Computed values

Formula & Symmetry & System & Method & Result \\
\hline
Hf$_3$Rh$_2$CuGaAl$_2$ & Cm, No. 8 & neutral V$_\text{Hf}$ center (site 2 of 2), 27-atom simulation cell & r2SCAN meta-GGA & mean radial displacement of the defect's first coordination shell (positive outward) -0.063 Å; largest host-atom relaxation distance 0.486 Å \\
BiTaO4 & P-1 & Hf substituting for Ta (site 2 of 2), 1 in 4 & HSE06 hybrid DFT & unit-cell parameter a 5.519 Å; lattice parameter b 7.736 Å; unit cell dimension c 7.759 Å; average distance from the dopant site to its 6 nearest neighbors 2.090 Å; ΔV$_{atom}$/V$_{atom}$ -0.974 % \\